Calculated properties

When electron transport in full-Heusler Fe₂TiSi is calculated with r2SCAN with spin–orbit coupling (remark: The undoped crystal's own electrons and holes change the coefficient by 10 μV/K or more up to 10¹⁸ per cm³ at 600 K and up to 10²⁰ at 900 K, and the second set's often at heavier doping and lower temperature too. Those values, of which some even have their sign reversed, hang on the gap, and on giving electrons and holes the same relaxation time), the Seebeck coefficient S at T = 600 K and doping concentration 1e+18 cm⁻³ is -616 uV/K, the Seebeck coefficient S at T = 600 K and doping concentration 1e+19 cm⁻³ is -638 uV/K, the Seebeck coefficient S at T = 600 K and doping concentration 1e+20 cm⁻³ is -443 uV/K and the Seebeck coefficient S at T = 600 K and doping concentration 1e+21 cm⁻³ is -246 uV/K.
When ZnRh₂Se₄ (Fd-3m) is calculated with r2SCAN, the Zn-projected mean phonon frequency is 136 cm-1, the Rh-projected mean phonon frequency is 193 cm-1 and the Se-projected mean phonon frequency is 182 cm-1.